DFT results

1. TiSi5C6 (P3m1): GGA-PBEsol elastic stiffness c33 482.0 GPa, elastic stiffness c44 26.62 GPa, ν_VRH 0.321
2. MoSeTe (P63mc): PBE+D3(BJ) elastic stiffness c33 72.05 GPa, elastic stiffness c44 26.97 GPa, ν_VRH 0.192, hole effective mass mh* harmonically averaged over directions 1.083 mₑ
3. In2GaP3 (P3m1): r²SCAN elastic stiffness c33 148.1 GPa, elastic stiffness c44 34.17 GPa, ν_VRH 0.272, empirically estimated Vickers hardness 5.893 GPa, polycrystalline longitudinal sound velocity 5.242 km s⁻¹, transverse elastic wave velocity in the polycrystal 2.932 km s⁻¹
4. S (P3_121): PBE+D3 elastic stiffness c33 111.2 GPa, elastic stiffness c44 9.13 GPa, ν_VRH 0.262; vs measured: S (amorphous, glassy): Poisson's ratio = 0.379 (273 K)
5. Mg3Cu2O5 (I4/mmm): GGA-PBE elastic stiffness c33 264.5 GPa, elastic stiffness c44 98.48 GPa, ν_VRH 0.255, polycrystalline longitudinal sound velocity 7.537 km s⁻¹, transverse elastic wave velocity in the polycrystal 4.319 km s⁻¹, ΘD (elastic) 669.3 K
6. Ag2YInS4 (I-4): LDA elastic stiffness c33 87.22 GPa, elastic stiffness c44 10.58 GPa, ν_VRH 0.436, polycrystalline longitudinal sound velocity 4.087 km s⁻¹, transverse elastic wave velocity in the polycrystal 1.375 km s⁻¹, ΘD (elastic) 161.5 K
7. Bi2S3 (R-3m): PBE+D3(BJ) elastic stiffness c33 41.15 GPa, elastic stiffness c44 23.83 GPa, ν_VRH 0.238
8. ScN (P63mc), on the lattice of InN: GGA-PBEsol elastic stiffness c33 128.4 GPa, elastic stiffness c44 58.21 GPa, ν_VRH 0.280, polycrystalline longitudinal sound velocity 7.332 km s⁻¹, transverse elastic wave velocity in the polycrystal 4.053 km s⁻¹, ΘD (elastic) 539.2 K; vs measured: unstrained ScN (Fm-3m): Debye temperature = 721 K
9. In2AlBi3 (P3m1): GGA-PBEsol elastic stiffness c33 66.43 GPa, elastic stiffness c44 14.43 GPa, ν_VRH 0.315, polycrystalline longitudinal sound velocity 2.946 km s⁻¹, transverse elastic wave velocity in the polycrystal 1.531 km s⁻¹, ΘD (elastic) 154.7 K
10. ScInO3 (R3c): r2SCAN+D3(BJ)-ATM elastic stiffness c33 245.8 GPa, elastic stiffness c44 77.82 GPa, ν_VRH 0.318, polycrystalline longitudinal sound velocity 7.114 km s⁻¹, transverse elastic wave velocity in the polycrystal 3.675 km s⁻¹, ΘD (elastic) 532.8 K
11. Pb2CdTe3 (P-3m1): r²SCAN elastic stiffness c33 66.04 GPa, elastic stiffness c44 20.63 GPa, ν_VRH 0.325, polycrystalline longitudinal sound velocity 3.003 km s⁻¹, transverse elastic wave velocity in the polycrystal 1.528 km s⁻¹, ΘD (elastic) 159.7 K
12. LiInO2 (R-3m): GGA-PBE elastic stiffness c33 137.6 GPa, elastic stiffness c44 26.64 GPa, ν_VRH 0.313, polycrystalline longitudinal sound velocity 5.119 km s⁻¹, transverse elastic wave velocity in the polycrystal 2.670 km s⁻¹, ΘD (elastic) 396.3 K
13. 1T-PtS2 (P-3m1): optB88-vdW elastic stiffness c33 31.98 GPa, elastic stiffness c44 29.97 GPa, ν_VRH 0.213
14. alpha-SnO (P4/nmm): optB88-vdW elastic stiffness c33 30.55 GPa, elastic stiffness c44 23.47 GPa, ν_VRH 0.259
15. NaNbO3 (R3c): GGA-PBEsol elastic stiffness c33 199.3 GPa, elastic stiffness c44 40.94 GPa, ν_VRH 0.303, polycrystalline longitudinal sound velocity 6.380 km s⁻¹, transverse elastic wave velocity in the polycrystal 3.390 km s⁻¹, ΘD (elastic) 493.6 K
16. BaCd2P2 (P-3m1): GGA-PBE elastic stiffness c33 90.03 GPa, elastic stiffness c44 29.52 GPa